{"compound": "Cr3Si-type Mo3Sn", "method": "DFT-PBEsol", "formation energy [eV/atom]": 0.02}